Computed values

Q: What does rev-vdW-DF2 give for SiH2CH3 adsorbed at 4.8 CH3 nm⁻² precoverage on the Si-terminated tetragonal WSi2(112) surface (1.24 nm² surface supercell) (remark: the surface itself rearranges)?
A: The nearest surface W distance from adsorbate Si is 2.52 Å, the minimum Si-Si bond length between adsorbate and surface is 2.88 Å, the nearest surface Si distance from adsorbate H is 1.68 Å, the C–H bond distance in the adsorbate is 1.10 Å, the C–Si bond distance in the adsorbate is 1.91 Å and the r_max(Si–H), adsorbate-internal bonds is 1.63 Å.